DFT results

According to r2SCAN ΔSCF on r2SCAN+rVV10 geometries, a surface Ru atom (bonded to 9 Ru, and to C of the adsorbate; level with the adsorbate-free surface's top heavy atom; one of 3 alike) beside reacted ZnMe2 (split into CH3Zn (on Ru) and CH3 (on Ru)) on Ru(0001) (clean surface) (adsorbed at a surface density of 0.99 × 10¹⁴ per cm²) (remark: its lab check passed, but had no case like this; other products may be lower) has a Ru 3d5/2 core-electron binding energy (CEBE) from EF on a scale anchored to one measured line of 279.78 eV, a Ru 3d5/2 chemical shift referenced to the substrate's own Ru 3d5/2 line of -0.22 eV, an initial-state contribution to the substrate-referenced ruthenium 3d5/2 binding-energy shift of -0.17 eV and a final-state term of ΔEB(Ru 3d5/2) relative to the substrate peak of -0.05 eV.